{"compound": "amorphous InGaZnO4 of low density (5.53 g/cm³)", "system": "O atom (neighbours Ga at 1.80 Å (which has 4 O), In at 2.09 Å (5 O), In at 2.23 Å (6 O); 2.73 Å from the defect) at an O vacancy holding two H (charge 0; as two H on metals; the missing O was bonded to 2 In and 1 Zn; nearest metals In at 2.0 Å, Zn at 2.1 Å, In at 2.1 Å, Zn at 3.6 Å and Zn at 3.6 Å)", "method": "HSE06 ΔSCF on r2SCAN geometries", "remark": "not checked against measurements; a learned potential made the glass", "O 1s core-level shift (CLS) from the mean O binding energy in the pristine film [eV]": -0.27}
{"compound": "Si(111) whose top-layer Si atoms each carry one F", "system": "etch step (*Si)3Si• + BCl3(g) → (*Si)3SiCl + BCl2(g) (the dangling bond taking Cl from BCl3), 1.15 nm² cell", "method": "transition-state theory on r2SCAN+rVV10", "remark": "this method missed its lab check on barriers; semilocal DFT tends to lower or remove radicals' barriers; the products lie above the transition state", "common logarithm of the reaction frequency per free site in s⁻¹ at 25 °C, gas supplied at 1 Torr": -10.7, "common logarithm of the reaction frequency per free site in s⁻¹ at 250 °C, gas supplied at 1 Torr": -5.0, "common logarithm of the reaction frequency per free site in s⁻¹ at 600 °C, gas supplied at 1 Torr": -1.8, "log10 of the surface reaction rate constant in s⁻¹ at 25 °C, from the adsorbed state": -4.3, "log10 of the surface reaction rate constant in s⁻¹ at 250 °C, from the adsorbed state": 3.1, "log10 of the surface reaction rate constant in s⁻¹ at 600 °C, from the adsorbed state": 7.0}
{"compound": "copper in place of indium plus added hydrogen close to where amorphous Al2O3 meets the (001) surface of bixbyite-phase In2O3", "system": "3.7 Å into the bixbyite In2O3 from interface 1", "method": "r2SCAN", "remark": "one site in one model; shallow levels aren't counted", "net charge of the most stable defect state at E_F − E_V = 0 in bixbyite In2O3 [e]": 1, "most stable charge state for E_F at the bixbyite In2O3 CBM [e]": 0.00}
{"compound": "the reaction Cu(cod)* → Cu* + cod* on Al-terminated θ-CuAl2(001)", "system": "cod: 1,5-cyclooctadiene", "method": "rev-vdW-DF2", "remark": "this method missed its lab check; the saddle has no imaginary mode on a rigid slab; the surface itself rearranges", "forward activation barrier from the adsorbed reactant [eV]": 0.67}
{"compound": "clean (100) facet of the cubic polymorph of TaN (distorted structure)", "system": "C atom (bonded to 3 F and C; one of 2 alike) of intact adsorbed hexafluoroacetylacetone (enol), coverage 0.65 per nm²", "method": "RPBE ΔSCF on r2SCAN+rVV10 geometries", "remark": "its lab check passed, but had no case like this; the thin slab distorts; the surface is metastable, as it has a lower form; the slab is probably too thin, so it may be 0.4 eV off", "Fermi-referenced C 1s XPS binding energy calibrated to a single measured peak [eV]": 291.99}
{"compound": "Sn_6 cluster on α-Al2O3(0001) hydroxylated with 15.3 bridging OH per nm²", "system": "lowest form found, unreacted with the surface", "method": "r2SCAN+rVV10", "remark": "this method missed its lab check", "cluster binding energy per atom vs. separated adatoms on the surface (positive = bound) [eV]": 1.48, "energy released per atom on forming the adsorbed cluster from free gas-phase atoms (positive if exothermic) [eV]": 2.86, "fragmentation energy, N → 4 + 2 atoms, both fragments adsorbed [eV]": 2.40, "fragmentation energy, N → 3 + 3 atoms, both fragments adsorbed [eV]": 3.84}
{"compound": "amorphous HfO2 surface bearing 6.7 OH groups per nm²", "system": "(cyclopentadienyl)tris(dimethylamido)hafnium adsorbed on a full inhibitor layer of trimethoxy(propyl)silane (bound by Si(nPr)(OMe)3 + H* → SiC5H13O2* + CH4O; 2.5 per nm²), less one molecule per cell,, 1.19 nm² cell", "method": "rev-vdW-DF2//r2SCAN+rVV10", "remark": "not checked against measurements; one patch of a glass that a learned potential made", "molecular adsorption energy (negative if bound) [eV]": -0.92}
{"compound": "aqueous-phase Si-N cleavage by HF + AcOH in Si(NHSiH3)2F-NHSiH3 (SiN cluster model)", "system": "3 further explicit waters, etchant at 1 mol/L, its parts already together, associative path", "method": "r2SCAN-D4/SMD//B3LYP-D4", "remark": "this method missed its lab check; the change with temperature is unreliable; ωB97M-V's Si-N barriers are far below those from measured etch rates", "log10(k_Eyring/s⁻¹) per bond at 80 °C with 1 mol/L pre-associated etchant": 5.7}
{"compound": "ZrO2 (polar orthorhombic, Pca2_1) co-doped with Al on 6.25% and Ge on 3.12% of cation sites, with charge-compensating vacancies on 1.56% of the O sublattice", "system": "stress-free, one quasi-random Zr29Al2GeO63 cell", "method": "LDA", "remark": "not checked against measurements; the polar phase is strongly distorted", "arithmetic mean of the Voigt and Reuss bulk moduli [GPa]": 211, "shear modulus G (VRH) [GPa]": 79}
{"compound": "amorphous In-Ga oxide (In:Ga = 2:1)", "system": "In atom (bonded to 5 O; 3.35 Å from the defect) at an O vacancy holding one H (charge -1; as H on metal; the missing O was bonded to 2 In and 1 Ga; nearest metals In at 1.8 Å, In at 2.2 Å, Ga at 2.9 Å, Ga at 3.2 Å and Ga at 3.2 Å)", "method": "r2SCAN", "remark": "such values missed their lab check, which had only other elements; a learned potential made the glass; it may ionize in a larger cell; metals trap two of the electrons, and in HSE06 such forms are almost never as stable as charge +1", "indium-115 quadrupolar coupling C_Q [MHz]": 324, "quadrupolar asymmetry parameter η_Q": 0.13}
{"compound": "aqueous oxidation of the Si-Si bond of SiH(GeH3)(SiH3)-SiH3 (a cluster model of SiGe) by HO2⁻", "system": "3 further explicit waters, etchant at 1 mol/L, multistep oxidation", "method": "ωB97M-V/C-PCM//B3LYP-D4", "remark": "this method missed its lab check", "ΔG‡ at 25 °C (maximum rise in G from the reactants or any prior minimum) [kJ/mol]": 40.3, "decadic logarithm of the Eyring–Polanyi rate per bond in s⁻¹ at 25 °C with etchant at 1 mol dm⁻³": 5.7}
{"compound": "two-atom system of uncharged Ca and Zn in free space", "system": "lowest electronic state found, classical scattering by the repulsive part of the potential, by centre-of-mass energy", "method": "scalar-relativistic Hartree-Fock", "remark": "not checked against measurements", "diffusion cross-section Q⁽¹⁾ at E = 100 eV [Å²]": 3.57, "diffusion cross-section Q⁽¹⁾ at E = 300 eV [Å²]": 2.02, "diffusion cross-section Q⁽¹⁾ at E = 1000 eV [Å²]": 1.04, "diffusion cross-section Q⁽¹⁾ at E = 3000 eV [Å²]": 0.519}
{"compound": "hafnium zirconate (HfZrO4)", "space_group": "#7", "system": "complex of an O vacancy defect and a N-for-O substitution, polar orthorhombic phase, Hf and Zr in alternate (001) planes, charge +3, on the O site with 2 Hf at 2.04 to 2.14 Å and 1 Zr at 2.17 Å and the O site with 2 Zr at 2.03 to 2.16 Å and 1 Hf at 2.13 Å, atom: N with 1 O at 1.51 Å, 2 Hf at 2.17 to 2.34 Å and 1 Zr at 2.19 Å, part of the defect", "method": "HSE06 ΔSCF on r2SCAN geometries", "remark": "such values missed their lab check", "N 1s binding energy minus that of nitrogen substituting for oxygen in charge state -1 [eV]": 3.54}
{"compound": "gas-phase reaction Rh(Me-amd)(cod) + H2 → RhH(cod) + HMe-amd", "system": "Me-amd: N,N'-dimethylacetamidinato, cod: 1,5-cyclooctadiene", "method": "PBE0-D3(BJ)", "size of the imaginary frequency along the reaction coordinate at the transition state [cm⁻¹]": 290, "H-H distance of the breaking bond at the TS [angstrom]": 0.852, "transition-state Rh-N bond length (bond being broken) [angstrom]": 2.761, "r‡(N···H), forming [angstrom]": 1.710, "r‡(Rh···H), forming [angstrom]": 1.815}
{"compound": "gas-phase dissociative ionization e⁻ + Co(CO)(NO)(CNMe) → Co(NO)(CNMe) + CO⁺ + 2 e⁻", "system": "CNMe: methyl isocyanide", "method": "PBE0-D3(BJ)//ωB97X-D3(BJ)", "remark": "not checked against measurements", "thermodynamic threshold energy at 0 K [eV]": 15.45}
{"compound": "clean Rh(111)", "system": "surface Rh atom (bonded to 9 Rh, and to P of the adsorbate; 0.1 Å above the adsorbate-free surface's top heavy atom) beside reacted PH3 (split into HP (on Rh) and 2 × H (on Rh)), coverage 1.01 per nm²", "method": "r2SCAN+rVV10", "remark": "other products may be lower", "length of the shortest rhodium–rhodium bond [angstrom]": 2.61, "Rh-Rh bond length (max) [angstrom]": 2.80, "d(Rh–P_ads) [angstrom]": 2.20}
{"compound": "glassy Ga2O3", "system": "O atom (neighbours Ga at 1.88 Å (which has 5 O), Ga at 1.90 Å (5 O), Ga at 1.95 Å (5 O); H at 2.21 Å; 2.21 Å from the defect) at interstitial H (charge 0; as H on metal; nearest metals Ga at 1.8 Å, Ga at 2.5 Å, Ga at 2.5 Å, Ga at 2.8 Å and Ga at 3.0 Å)", "method": "r2SCAN", "remark": "a learned potential made the glass; this form is never the stable one in HSE06", "isotropic component of the ¹⁷O hyperfine tensor [MHz]": -46.4, "¹⁷O HFC tensor principal value of least magnitude [MHz]": -34.4, "¹⁷O hyperfine coupling A_yy (intermediate-magnitude principal value) [MHz]": -34.7, "oxygen-17 principal hyperfine parameter A of largest magnitude [MHz]": -69.9}
{"compound": "the reaction CH2CH(CH2)O* → CH2CHO* + CH2* on Mo(110)", "method": "harmonic transition-state theory on rev-vdW-DF2", "remark": "this method missed its lab check on barriers", "log10 of the forward rate constant in s⁻¹ at 200 °C": 8.9, "log10 of the forward rate constant in s⁻¹ at 300 °C": 9.7, "log10 of the forward rate constant in s⁻¹ at 400 °C": 10.2, "log10 of the reverse reaction rate per site in s⁻¹ at unit coverages and 300 °C": 4.3}
{"compound": "amorphous phase of In-Ga-Zn-O with 2:1:3 cation stoichiometry", "system": "O atom (bonded to 1 In and 2 Zn; 4.00 Å from the defect) at an O vacancy holding one H (charge -1; as H on metal; the missing O was bonded to 1 In, 2 Ga and 1 Zn; nearest metals Ga at 1.3 Å, In at 1.7 Å, Zn at 2.7 Å, Ga at 3.1 Å and Zn at 3.3 Å)", "method": "r2SCAN", "remark": "such values missed their lab check; a learned potential made the glass; metals trap two of the electrons, and in HSE06 such forms are almost never as stable as charge +1", "NQCC C_Q for ¹⁷O [MHz]": 5.12, "quadrupolar asymmetry parameter η_Q": 0.34}
{"compound": "two-atom system of uncharged N and Bi in free space", "system": "lowest electronic state found, relative to the separate atoms", "method": "scalar-relativistic Hartree-Fock", "remark": "not checked against measurements; lacks spin-orbit coupling, which matters here", "interaction energy at a separation of 0.8 Å [eV]": 198.4, "interaction energy at a separation of 0.9 Å [eV]": 126.2, "interaction energy at a separation of 1 Å [eV]": 82.21, "interaction energy at a separation of 1.1 Å [eV]": 53.35, "interaction energy at a separation of 1.2 Å [eV]": 33.61, "interaction energy at a separation of 1.3 Å [eV]": 20.70}
{"compound": "Si substituting for Ni at the Σ3 (111)[1-10] symmetric tilt grain boundary in NiAl with the CsCl structure", "system": "one solute atom per 0.57 nm²", "method": "r2SCAN", "remark": "not checked against measurements", "Rice-Wang change in work of separation per solute atom, solute at its most stable site on either fracture surface (negative if embrittling) [eV]": -1.34, "change in the Griffith work of interfacial separation due to the solute (most stable site on either fracture surface) [J/m2]": -0.38, "FS segregation energy of the solute from a substitutional site in bulk NiAl, minimum-energy site on either fracture surface (negative = bound) [eV]": -2.64}
{"compound": "Cl/Si0.5Ge0.5(100)-(2×1) at a coverage of one Cl on each dimer atom", "system": "etch step (*Ge)SiCl3 → *GeCl + SiCl2(g) (SiCl2 leaving; once the site has reacted with 2 Cl2), at the Si that starts bonded to Cl at 2.07, Cl at 2.07, Cl at 2.08, Cl at 2.69 and Ge at 2.55 Å, whose 2.07 Å bond breaks, whose 2.55 Å bond breaks, 1.22 nm² cell", "method": "r2SCAN+rVV10", "remark": "this method missed its lab check on barriers; includes the strain of a crowded layer; may include the relief of strain in an etched pit; one random arrangement of the alloy; other bonds change too", "reverse barrier height measured from the adsorbed product state [eV]": 0.22}
{"compound": "amorphous phase of In-Ga-Zn-O with 1:3:6 cation stoichiometry", "system": "O atom (bonded to 2 In and 1 Zn; to 1 In, 1 Ga and 1 Zn without the defect; 2.67 Å from the defect) at an O vacancy holding two H (charge 0; as two H on metals; the missing O was bonded to 1 Ga and 3 Zn; nearest metals Zn at 2.0 Å, Zn at 2.1 Å, Ga at 2.6 Å, Zn at 2.8 Å and Zn at 3.3 Å)", "method": "r2SCAN", "remark": "such values missed their lab check; a learned potential made the glass", "NQCC C_Q for ¹⁷O [MHz]": 4.14, "quadrupolar asymmetry parameter η_Q": 0.21}
{"compound": "D022-TiGa3", "space_group": "I4/mmm", "method": "r2SCAN + Boltzmann transport", "remark": "this method missed its lab check", "a-axis phonon-limited resistivity at 373 K [μΩ cm]": 14.8, "phonon-limited electrical resistivity along c at 373 K [μΩ cm]": 16.4, "ρ_ph,avg at 373 K (average over directions) [μΩ cm]": 15.3}
{"compound": "epitaxial In0.5Ga0.5As constrained to the in-plane lattice of its InP(001) substrate", "system": "model's 24 Ga atoms bonded to four As in the In0.5Ga0.5As in a stack", "method": "PBEsol on HSE06 geometries", "remark": "atoms' shifts narrowly missed their lab check; one small model of the interface; the alloy is an ordered stand-in", "⟨ΔE_B⟩ of Ga 2p (initial state, zero at the mean line inside the In0.5Ga0.5As) [eV]": 0.00, "lower end of the range of initial-state Ga 2p binding energy shifts from the average line inside the In0.5Ga0.5As [eV]": -0.01, "maximum Ga 2p BE shift in the initial-state approximation, referenced to the mean BE inside the In0.5Ga0.5As [eV]": 0.01}
{"compound": "stack of orthorhombic Hf0.5Zr0.5O2 between TiN(111) electrodes", "method": "PBEsol", "remark": "one small model of the interface", "areal Bader electron transfer to the metal gate (positive = gate gains electrons) [per nm²]": -5.66}
{"compound": "amorphous In-Ga-Zn oxide (In:Ga:Zn = 2:1:2)", "system": "Ga atom (neighbours O at 1.82, 1.87, 1.91 and 1.96 Å; nearest metal Zn at 2.85 Å; 2.78 Å from the defect) at an O vacancy (charge +2; the missing O was bonded to 1 In and 2 Ga; nearest metals Ga at 2.6 Å, In at 2.7 Å, Ga at 2.8 Å, Zn at 3.3 Å and Ga at 3.3 Å)", "method": "LAK on r2SCAN geometries", "remark": "such values missed their lab check; a learned potential made the glass", "⁷¹Ga C_Q [MHz]": 35.0, "quadrupolar asymmetry parameter η_Q": 0.60}
{"compound": "AlH3* → AlH2* + H* on the Al-terminated RuAl(100) surface", "method": "rev-vdW-DF2", "breaking Al-H bond distance at the TS [angstrom]": 3.27, "abs(ν_imag) at the TS, rigid slab [cm⁻¹]": 335, "net Bader charge of the adsorbate at the transition state [e]": -1.53, "ΔZPE‡ (forward) [eV]": -0.08}
{"compound": "polar orthorhombic (Pca21) ZrO2 with La on 12.5% of the cation sites and Ta on 12.5% of the cation sites", "system": "stress-free, one quasi-random Zr24La4Ta4O64 cell", "method": "r2SCAN", "remark": "not checked against measurements; the polar phase is strongly distorted", "theoretical band gap (counting any defect levels) [eV]": 4.2}
{"compound": "chlorine substituting for oxygen in amorphous indium gallium zinc oxide (In:Ga:Zn = 5:1:6)", "system": "at an O site originally bonded to Ga at 1.82 Å, In at 2.13 Å, In at 2.19 Å, Fermi level at the conduction band minimum, against ½Cl2 and ½O2", "method": "HSE06", "remark": "a learned potential made the glass; not checked against measurements; one site in one model; in a larger cell the conduction band may take its electrons", "E_f (q = -1) [eV]": 4.42}
{"compound": "hfac* + HCOOH* → Hhfac* + HCOO* on Ir(211)", "system": "Hhfac: hexafluoroacetylacetone (enol), hfac: hexafluoroacetylacetonate", "method": "rev-vdW-DF2", "remark": "this method missed its lab check", "E_act vs. separately adsorbed reactants [eV]": 0.41}
{"compound": "BaCuSn2", "space_group": "#63", "system": "r2SCAN structure, axes c < a < b", "method": "LAK + Boltzmann transport with a constant mean free path", "remark": "not checked against measurements", "Δρ_⊥/ρ_0 (orbital, averaged over three axes, Bλ = 100 T·nm) [%]": 3.6, "Δρ_⊥/ρ_0 (orbital, averaged over three axes, Bλ = 1000 T·nm) [%]": 81, "ordinary (orbital) longitudinal magnetoresistance averaged over three axes at a field–mean-free-path product of 100 T nm [%]": 1.6, "ordinary (orbital) longitudinal magnetoresistance averaged over three axes at a field–mean-free-path product of 1000 T nm [%]": 20}